DFT results

RPBE ΔSCF on r²SCAN+rVV10 geometries gives a surface W atom (bonded to 10 W, and to Ga and C of the adsorbate; 0.1 Å above the adsorbate-free surface's top heavy atom) beside the adsorbed product of the step GaMe3 → GaMe2* + Me* on bare W(110) surface (coverage = 0.88/nm2) (remark: its lab check passed, but had no case like this; the product may have lower forms) a core-level W 4f7/2 binding energy (from the Fermi level, calibrated to one measured line) of 31.33 eV and a core-level W 4f7/2 binding-energy shift (relative to the substrate's own line) of -0.07 eV.